Calculated properties

DFT-LDA gives CdI2-type vanadium diiodide a magnetization M of 1.00 μ_B/atom.